intermetallic TaNbCo6 (P-6m2, #187) (+2.4% strain applied along the [0001] axis) was studied in PET-OMat-S (machine-learned potential), where its strain energy Es equals 6.779 meV/atom and its applied uniaxial stress (σ > 0 for tension) equals 7.393 GPa.
Within rVV10, C (Fmmm) (+4.5% shear strain between [010] and [001]) is found to have a strain energy Es of -0.128 meV/atom and a shear stress τ of -0.098 GPa.
intermetallic Hf2Ag (I4/mmm, #139) (-1.5% (001) biaxial strain) was studied in CHGNet 0.3.0 (machine-learned potential) (remark: doubtful: it relaxed to a cell whose proportions differ from the given one's by over 8%), where its strain energy Es equals 1.516 meV/atom and its average of the two in-plane principal stresses (tension taken as positive) equals -0.714 GPa.
Within PET-MAD-S 1.6 (machine-learned potential), the molybdenum tin sulfide MoSn3S8 (R-3m, #166) (+2% (0001) biaxial strain) is found to have a strain energy Es of 4.594 meV/atom and an average of the two in-plane principal stresses (tension taken as positive) of 1.504 GPa.